Q: What does PBEsol give for Ba₂VSbO₆ (Fm3̄m)?
A: The elastic constant C44 is 98.49 GPa, the largest spin moment on one atom is 1.586 μB, the Poisson's ratio (Hill average) is 0.256, the longitudinal speed of sound in a polycrystal is 6.333 km/s, the transverse speed of sound in a polycrystal is 3.627 km/s and the elastic Debye temperature is 509.3 K.

Task: estimate the rev-vdW-DF2 result for NbRuSi (P6̄m2) (at the lattice parameters of NbRuGe).
Answer: density of states within about 0.2 eV of the Fermi level 0.581 states/eV per atom and mean Fermi velocity 5.034 10⁵ m/s

Task: estimate the r2SCAN result for ordered In₀.₅Ga₀.₅S (I4/mcm) (remark: doubtful).
Answer: lowest optical phonon at the zone centre (negative if imaginary) -62.53 cm⁻¹

Task: estimate the r2SCAN result for SrAlPd2Ga (I-4m2).
Answer: resistivity at 300 K 14 μΩ cm

Q: What does PBEsol give for TiCuB (Cmcm) (-1.5% biaxial strain in the (001) plane) (remark: without LO-TO splitting)?
A: The highest zone-center phonon is 853 cm-1.

Task: estimate the r2SCAN result for BaCaFe (P2₁/m) (remark: without LO-TO splitting).
Answer: highest zone-center phonon 204 cm-1

Task: estimate the BEEF-vdW result for CaSb2S4 (R-3m).
Answer: electron effective mass 0.31 m_e

Q: What does PBEsol give for Rb₄HCl₂Br (P2/m)?
A: The lowest optical phonon at the zone centre (negative if imaginary) is 35.91 cm⁻¹.

Q: What does vdW-DF2 give for MoNbO₄ (P4̄2₁m)?
A: The calculated band gap is 0.0 eV.

Task: estimate the PET-OMAD-S (machine-learned potential) result for Cd₂PbS₂Se (P1) (at the lattice parameters of Cd₂HgS₂Se) (remark: without LO-TO splitting).
Answer: highest zone-center phonon 255 cm-1

Task: estimate the r2SCAN result for NiCu₃ (Pm3̄m).
Answer: density 9.301 g/cm³, mean distance to the nearest neighbour 2.506 Å, lattice constant a 3.544 Å and mean distance from the Ni site to its 12 nearest neighbours 2.506 Å

Task: estimate the r2SCAN result for GaBP₂ (P3m1) (under uniaxial strain of -1% in the [11̄00] direction).
Answer: calculated smallest direct gap 1.296 eV

Task: estimate the r2SCAN result for MoIr₂Si₂ (P3̄m1).
Answer: resistivity at 300 K 26 μΩ cm

Q: What does BEEF-vdW give for CaZnGe (P6₃/mmc)?
A: The volume is 23 Å³/atom.

Task: estimate the optPBE-vdW result for RbAu (Fm3̄m) (at the lattice parameters of CsAu).
Answer: calculated smallest direct gap 2.442 eV

Task: estimate the HSE06 result for ordered Hf₀.₂₅Ti₀.₇₅P (Pm3̄m).
Answer: lowest optical phonon at the zone centre (negative if imaginary) 104.3 cm⁻¹

Task: estimate the r2SCAN+SOC result for Rb3Sc2AlSb3H3 (R3).
Answer: volume 30 Å³/atom

Q: What does LDA give for Cu₂InGaTe₄ (I4̄2m) (biaxially strained by +1.5% in the (001) plane, cell otherwise fixed)?
A: The energy relative to the unstrained cell is 4.650 meV/atom and the mean in-plane stress, positive in tension is 1.711 GPa.

Q: What does PET-MAD-S 1.6 (machine-learned potential) give for W₈Pd (I4/mmm)?
A: The elastic constant C44 is 115.1 GPa, the Poisson's ratio (Hill average) is 0.308, the longitudinal speed of sound in a polycrystal is 4.659 km/s, the transverse speed of sound in a polycrystal is 2.453 km/s and the elastic Debye temperature is 324.8 K.

Q: What does AM05 give for Zr₂CuZn (P4/mmm)?
A: The density of states within about 0.2 eV of the Fermi level is 0.944 states/eV per atom and the mean Fermi velocity is 2.551 10⁵ m/s.

Task: estimate the r2SCAN result for BaCa4O5 (C2/m).
Answer: formation energy -3.1 eV/atom

Task: estimate the HSE12 result for W₂GaC (P6₃/mmc) (under 4.5 GPa pressure).
Answer: density of states within about 0.2 eV of the Fermi level 0.370 states/eV per atom

Q: What does r2SCAN give for ordered In₀.₄Ga₀.₆P (R3m) (remark: without LO-TO splitting)?
A: The highest zone-center phonon is 380 cm-1.

Q: What does PET-OMat-S (machine-learned potential) give for HfNb3Sn2 (Amm2)?
A: The lowest optical phonon at the zone centre (negative if imaginary) is 75.24 cm⁻¹.